Task: estimate the LDA on r2SCAN+rVV10 geometries result for an unsupported (001) nanosheet comprising 6 cationic layers of orthorhombic Pca21-Hf₀.₅Zr₀.₅O₂ (polar axis c, Hf and Zr in alternate planes, 1×2 cell, with 1 × (F⁻ added on the positive face and O replaced by F on the negative face) per 53 Å² cell) (remark: not checked against measurements; includes the effect of the field from its faces' net charge; rough, as the bare film leaves this phase).
Answer: per-pair energy of placing charges on the bare film's surfaces by reaction with HF and elimination of H₂O (negative means energetically favourable) -1.053 eV